Simulation summary

the gas-phase reaction ZnH(CF3) → ZnH + CF3 by a collision-limit estimate on ωB97M(2)//PBE0-D3(BJ) (remark: not checked against measurements) => upper limit of log10 k∞ (k∞ in s⁻¹) at 200 °C -16.6, upper limit of log10 k∞ (k∞ in s⁻¹) at 300 °C -10.6, upper limit of log10 k∞ (k∞ in s⁻¹) at 400 °C -6.5
V_N defect in the interface region of Si3N4 on Si(111), 2.2 Å into the amorphous Si3N4 from interface 2, at a site bonded to 3 Si by TASK (remark: one site in one model; the same calculation in HSE06 missed its lab check) => effective Hubbard correlation energy U of the defect at charge 0 -1.35 eV
reaction CH2CHCH(CH2)O* + O* → CH2CH(O)CHCH* + OH* on the Ir(111) surface by harmonic transition-state theory on r²SCAN+rVV10//rev-vdW-DF2 (remark: the same calculation in rev-vdW-DF2 missed its lab check on barriers) => log10 of the forward rate constant in site⁻¹ s⁻¹ at 200 °C and unit coverages -1.1, log10 of the forward rate constant in site⁻¹ s⁻¹ at 300 °C and unit coverages 1.4, log10 of the forward rate constant in site⁻¹ s⁻¹ at 400 °C and unit coverages 3.2, log10 kb (s⁻¹ per site, unit coverages) at 300 °C 2.8
transition state of the gas-phase reaction CoCp(CO) + Si(OH)(CH3)(OSiH3)2 → CoH(OSi(CH3)(OSiH3)2)Cp(CO), triplet path; second reactant: a molecular model of a silanol beside a methyl; surface modeled: a low-k organosilicate by ωB97X-D3(BJ) => bond-breaking H···O distance 1.57 Å, H–O Mayer BO (bond being broken) 0.13, interatomic distance R(Co-H) of the incipient bond 1.47 Å, Mayer bond order of the forming Co-H bond 0.66, interatomic distance R(Co-O) of the incipient bond 1.94 Å, Mayer bond order of the forming Co-O bond 0.59
hydroxyl-covered monoclinic HfO2(-111) with OH densities of 2.3 nm⁻² (terminal) and 2.3 nm⁻² (bridging), surface Hf atom (bonded to 6 O, and to C of the adsorbate; 1.6 Å below the adsorbate-free surface's top heavy atom) beside intact adsorbed pyrrole, coverage 0.76 per nm² by PBEsol ΔSCF on r²SCAN+rVV10 geometries (remark: its lab check passed, but had no case like this; its calibration, in a metal, may not carry over; less sure for a transition metal in a compound) => Hf 4f7/2 binding energy (referenced to the vacuum level of the adsorbate-free surface, calibrated to one measured line) 21.14 eV
cubic RuSi (ruthenium monosilicide) in Pm-3m, (111) face, outer planes as cut: Ru/Si/Ru/Si at depths of 0.0/0.8/1.7/2.5 Å by rev-vdW-DF2 (remark: not checked against measurements) => E_surf (at mid-range chemical potentials) 2.41 J/m^2, E_surf (Si-poor limit) 2.26 J/m^2, E_surf (Si-rich limit) 2.56 J/m^2
bare ruthenium(0001), reaction Hf(NMe2)4 → Hf(NMe2)3* + NMe2* (Hf(NMe2)4 = tetrakis(dimethylamido)hafnium) at a full inhibitor layer of benzenethiol (bound by PhSH → C6H5* + S* + ½ H2; 1.9 per nm²), 1.57 nm² cell by rev-vdW-DF2//r²SCAN+rVV10 (remark: not checked against measurements; an unconfirmed saddle; the inhibitors move aside, over an unknown barrier) => apparent barrier (transition state vs. separated reactants) 1.65 eV, activation barrier relative to the adsorbed state 2.40 eV, transition-state energy difference between the inhibited and uninhibited surfaces (inhibited − uninhibited, each at its best site) 4.21 eV
CH3NCH adsorbed on Si/Ti-terminated C54-TiSi2(131) (axes a < b < c) by RPBE//rev-vdW-DF2 (remark: the same calculation in rev-vdW-DF2 missed its lab check) => formation energy relative to CH4(g), NH3(g) and H2(g) 2.38 eV
polar orthorhombic (Pca21) HfO2 with Gd on 12.5% of the cation sites, Ce on 6.25% of the cation sites and compensating vacancies on 3.12% of the O sites, stress-free, one quasi-random Hf26Gd4Ce2O62 cell, single domain, axis 1 the long one and 3 along the polarization as counted from fluorite by r²SCAN+rVV10 (remark: not checked against measurements; the polar phase is strongly distorted) => elastic constant C11 364 GPa, elastic constant C22 407 GPa, elastic constant C33 396 GPa, elastic constant C23 139 GPa, elastic constant C13 117 GPa, elastic constant C12 136 GPa
pristine (100) surface of TiN, reaction HfCp(OMe)3 → Hf(C5H5)(OMe)2* + OMe* (HfCp(OMe)3 = (cyclopentadienyl)trimethoxohafnium), 1.16 nm² cell, gas at 10 Pa by transition-state theory on r²SCAN+rVV10 (remark: this method missed its lab check on sticking probabilities; crowded by its periodic images) => Arrhenius Ea of the reaction from the adsorbed state at 250 °C 1.41 eV, log10 of the pre-exponential factor for the reaction from the adsorbed state in s⁻¹ at 250 °C 13.3, log10 k_fwd (k_fwd in s⁻¹, adsorbed reactant) at 250 °C -0.3, log10(k_rev/s⁻¹) at 250 °C 5.7, log10 of the forward turnover frequency in s⁻¹ at 250 °C, neglecting the reverse reaction -0.3
amorphous In-Zn oxide (In:Zn = 1:2), In atom (neighbours O at 2.10, 2.13, 2.17, 2.17, 2.48 and 2.50 Å; nearest metal Zn at 3.10 Å; 4.75 Å from the defect) at an O vacancy (charge +1; the missing O was bonded to 2 In and 1 Zn; nearest metals Zn at 1.7 Å, In at 2.1 Å, In at 2.1 Å, Zn at 2.9 Å and Zn at 3.2 Å) by r2SCAN (remark: not checked against measurements; a learned potential made the glass; this method's Ga and In couplings were 30 to 70% too small in two measured radicals; the isotropic part lacks core polarization; this form is never the stable one in HSE06) => A_iso(¹¹⁵In) 84.5 MHz, ¹¹⁵In hyperfine coupling tensor principal component (smallest in magnitude) 82.3 MHz, middle eigenvalue of the In-115 hyperfine matrix (ordered by magnitude) 82.8 MHz, ¹¹⁵In HFCC (largest-magnitude principal component) 88.5 MHz
a-SiO2 with a surface OH coverage of 4.1 per nm², (cyclopentadienyl)tris(dimethylamido)hafnium adsorbed, 1.45 nm² cell by optB88-vdW//r²SCAN+rVV10 (remark: not checked against measurements; one patch of a glass that a learned potential made; the slab has a lower form) => molecular E_ads, negative for exothermic adsorption -1.51 eV